h-BN, substitutional magnesium impurity at the boron site, at the measured lattice, charge +1, spin 1, about C3v symmetry, nucleus: B with 3 N at 1.44 to 1.45 Å, 3.82 Å from the atom with the most spin, mean of 3 alike
functional: DFT-HSE06
remark: in a test radical the isotropic part was over 25% off the all-electron value
¹¹B isotropic HFCC: -0.84 MHz
A_dip(¹¹B) (A∥ = A_iso + 2A_dip): 0.25 MHz